At the r²SCAN+U level, Ba3CuNb2O9 [C2/m] shows an unsigned quadrupole coupling constant (QCC) of Nb of 7.62 MHz and a position of the highest-frequency peak in the niobium NQR spectrum of 1.19 MHz. According to r²SCAN+rVV10, La3MnAlSe7 [P6_3, no. 173] has an unsigned quadrupole coupling constant (QCC) of Mn of 3.02 MHz, a position of the highest-frequency peak in the manganese NQR spectrum of 0.907 MHz, a Vzz(Al) of -0.152 ×10²¹ V/m², an electric field gradient asymmetry η at the aluminum nucleus of 0.00, an unsigned quadrupole coupling constant (QCC) of Al of 0.539 MHz and a position of the highest-frequency peak in the aluminum NQR spectrum of 0.162 MHz. At the r2SCAN level, KNiPu2S4 [Cmcm, no. 63] shows an unsigned quadrupole coupling constant (QCC) of Ni of 20.0 MHz and a position of the highest-frequency peak in the nickel NQR spectrum of 11.1 MHz. At the r2SCAN level, CaNiAs2 [I4/mmm, no. 139] shows an unsigned quadrupole coupling constant (QCC) of Ni of 7.19 MHz and a position of the highest-frequency peak in the nickel NQR spectrum of 3.60 MHz.